Simulation summary

crystal & symmetry & system & theory & result \\
\hline
In3PAs2 & C222_1 & (1 1 0) slab, 5.7 Å thick film & PBEsol & avg. NN distance rNN 2.557 angstrom; vertical distance between the film's topmost and bottommost nuclei 5.017 angstrom; shortest interatomic distance d_min 2.462 angstrom \\
ZrSiC2 & P6_3mc & (11-20) slab, 8.2 Å thick film & PBEsol & avg. NN distance rNN 1.925 angstrom; vertical distance between the film's topmost and bottommost nuclei 6.900 angstrom; shortest interatomic distance d_min 1.781 angstrom \\
WZ GaAs & - & (10-10) slab, 7.0 Å thick film & PBE & avg. NN distance rNN 2.438 angstrom; vertical distance between the film's topmost and bottommost nuclei 5.235 angstrom; shortest interatomic distance d_min 2.399 angstrom \\
WMoTe4 & Cm & sheet, 2 layers & PBE+D3(BJ) & avg. NN distance rNN 2.720 angstrom; thickness t measured between outermost atomic centres 10.52 angstrom; mean interlayer distance 6.884 angstrom \\